DFT results

## rhombohedral Ta2BSe2 [R-3m], 2D slab, number of layers: 1
HISS results
remark: doubtful
work function: 5.47 eV

## tetragonal NbNi2 (001) [I4/mmm], slab thickness = 11.7 Å
HSEsol results
work function: 5.38 eV

## rhombohedral Ti2Ni2Zn3 (0001) [R-3m], slab thickness = 12.4 Å
r²SCAN results
work function: 4.40 eV

## hexagonal ordered Mg2RhSn0.5Ge0.5 (11-20) [P-6m2], slab thickness = 4.4 Å
r²SCAN results
work function: 3.90 eV

## Ta3Ge2 [P4/mbm], (100) surface, 6.8 Å film
PBEsol results
work function: 4.53 eV

## cubic VCrRuGa (110) [F-43m], slab thickness = 4.2 Å
r²SCAN results
remark: doubtful
work function: 4.78 eV

## orthorhombic Rh2Sn (001) [Pnma], slab thickness = 4.0 Å
PBEsol results
work function: 4.64 eV

## IrSn4, (100)-oriented slab, roughly 13 Å in thickness, outermost Sn sites occupied by Ge
r²SCAN results
work function: 4.59 eV

## MgAgCu2 [I4/mmm], (100) surface, 7.7 Å film
r²SCAN results
remark: doubtful: the k-mesh, or the interpolation on it, may be too coarse
work function: 3.96 eV

## rhombohedral SrCoGe2 (11-20) [R-3m], slab thickness = 8.0 Å
HSE06 results
remark: doubtful
work function: 3.48 eV

## V8Mo [I4/mmm], (101) surface, 5.6 Å film
r²SCAN results
work function: 3.85 eV

## Zr4PtCu [P4/mmm], (110) surface, 7.0 Å film
PBEsol results
work function: 3.80 eV

## tetragonal CaZn2Al2 (100) [I4/mmm], slab thickness = 4.1 Å
HSE06 results
work function: 3.54 eV

## Rh2CoSb [I4/mmm], (100) surface, 3.9 Å film
HSE06 results
work function: 4.42 eV

## TiRu2Si, (110)-oriented slab, roughly 15 Å in thickness, outermost Si sites occupied by Ge
HSE06 results
work function: 4.21 eV

## Zr3Ta2C5, (100)-oriented slab, around 14 Å thick, {211} surface in the parent cubic setting
r²SCAN results
work function: 4.59 eV

## tetragonal LaPb (001) [I4_1/amd], slab thickness = 16.6 Å
PBEsol results
work function: 2.98 eV

## cubic Au4Al (001) [P2_13], slab thickness = 3.5 Å
N12 results
remark: doubtful
work function: 4.56 eV

## tetragonal Ir3Co4Pt (110) [P4mm], slab thickness = 5.6 Å
r²SCAN results
work function: 5.12 eV

## BaRh2Ge2 [I4/mmm], (101) surface, 3.9 Å film
HSE06 results
work function: 4.26 eV

## cubic Ca8Rh (111) [Fm-3m], slab thickness = 19.1 Å
r2SCAN+SOC results
work function: 2.86 eV

## hexagonal Ca2YGa6 (10-10) [P6/mmm], slab thickness = 12.7 Å
PBEsol results
work function: 4.07 eV

## monoclinic BaSnCuSe3 (001) [P2_1/m], slab thickness = 8.6 Å
r²SCAN results
work function: 4.87 eV

## monoclinic Sb5Se5S2 (100) [C2/m], slab thickness = 6.6 Å
HSE06 results
work function: 4.99 eV

## ZnWO4, (001)-oriented slab, ~8 Å thick ({101} of the parent tetragonal lattice), outermost O replaced by Se
PBEsol results
work function: 5.67 eV

## orthorhombic ScPtGe (001) [Pnma], slab thickness = 7.4 Å
HSE03 results
work function: 3.54 eV

## Mg2PdAl [P63/mmc], (0001) surface, 4.3 Å film
r²SCAN results
remark: doubtful
work function: 2.60 eV

## monoclinic MnFe2Ni3 (100) [C2/m], slab thickness = 7.4 Å
r2SCAN+rVV10 results
work function: 4.22 eV

## kotulskite (PdTe) [P6_3/mmc], (10-10) surface, slab thickness = 14.4 Å
SCAN+rVV10 results
work function: 4.90 eV

## orthorhombic TaIrSi (110) [Pnma], slab thickness = 4.9 Å
v2-sregTM results
work function: 4.64 eV

## VMo8 [I4/mmm], (100) surface, 9.3 Å film
r2SCAN+SOC results
work function: 3.98 eV

## CuGeSiP3 [Cm], (010) surface, 5.6 Å film
PBEsol results
work function: 5.22 eV